{"formula": "monoclinic hafnium oxide", "sg": "P2₁/c, #14", "case": "tantalum–hydrogen complex (Ta_Hf–Hᵢ), charge +1, spin 1/2, about C1 symmetry, nucleus: Hf with 7 O at 2.04 to 2.24 Å, 3.37 Å from the atom with the most spin", "xc": "r²SCAN on HSE06 geometries", "remark": "hardly checked against measurements for such a metal; this charge is never the stable one; the isotropic part lacks core polarization", "isotropic ¹⁷⁷Hf hyperfine coupling a [MHz]": 22.7, "axial ¹⁷⁷Hf hyperfine coupling b (A∥ = a + 2b) [MHz]": -0.55}